Calculated properties

a free-standing (011) slab of polar orthorhombic (Pca21) Hf₀.₅Zr₀.₅O₂ with 8 cation layers (P ∥ c, alt. Hf/Zr planes, F⁻ ads. on (+) face, O swapped for F on (−) face, 2 each per 37 Å²) was studied in r2SCAN on r2SCAN+rVV10 geometries (remark: not checked against measurements; includes the effect of the field from its faces' net charge; it may have no barrier to the lower form; only metastable), where its slab excess energy over the bulk crystal and isolated HF and H₂O at 0 K, divided by the combined area of both faces equals 0.673 J/m^2 and its ΔE vs. bulk m-phase (P21/c) and free HF and H₂O at 0 K equals 251.5 meV per cation.